| Formula | Symmetry | Method | Result |
|---|---|---|---|
| monoclinic Mg₈Ag₂Au intermetallic | C2/m, No. 12 | r2SCAN meta-GGA | σ_abs/V for a small spherical nanoparticle in water at λ = 400–700 nm 10 μm²/μm³; σ_abs/V for a small spherical nanoparticle in water at λ = 700–1350 nm 3.2 μm²/μm³ |
| Fe3PtN | Pm-3m | r2SCAN meta-GGA | free-carrier plasma frequency 4.00 eV; root-mean-square Fermi velocity 3.25 ×10⁵ m/s; figure of merit ρ_0λ 11.0 ×10⁻¹⁶ Ω m²; spin polarisation of the current -27 % |